formula & symmetry & system & functional & remark & result \\
\hline
α-quartz silica & P3221 & vacancy–germanium complex (Va_O–Ge_Si), charge -1, spin 1/2, about C1 symmetry, nucleus: O with 1 Si at 1.58 Å and 1 Ge at 1.84 Å, 1.84 Å from the atom with the most spin & PBEsol on HSE06 geometries & a lower, rearranged state exists & ¹⁷O isotropic hyperfine coupling constant -28.6 MHz; b(¹⁷O) in A∥ = a + 2b -3.88 MHz; ¹⁷O nuclear quadrupole coupling e²Qq/h -5.23 MHz; Voronoi spin population of the atom 0.026 electrons \\
low-density amorphous InGaZnO4 (4.75 g/cm³) & - & O atom (bonded to 2 In, 1 Ga and 1 Zn; 2.77 Å from the defect) at an O vacancy (charge +2; the missing O was bonded to 1 In, 1 Ga and 2 Zn; nearest metals Zn at 2.0 Å, Ga at 2.1 Å, Zn at 2.1 Å, In at 2.9 Å and Zn at 3.1 Å) & r²SCAN & such values missed their lab check; a learned potential made the glass & ¹⁷O QCC (C_Q) 2.49 MHz; electric field gradient asymmetry parameter 0.87 \\